r²SCAN predicts that NbIrIn (space group P-62m) has a DOS near EF (about ±0.2 eV) of 0.393 states/eV per atom.

HSE06 gives TaRu₃ (space group I4/mmm) a formation energy of -0.18 eV/atom.

r²SCAN predicts that CaF2 (space group Fm-3m) has a lowest ω_opt(Γ) (< 0 if imaginary) of 262.1 cm^-1.

PBEsol predicts that YHfB₄ (space group P6/mmm) (remark: without LO-TO splitting) has a maximum zone-center phonon frequency (no LO-TO splitting) of 771 cm^-1.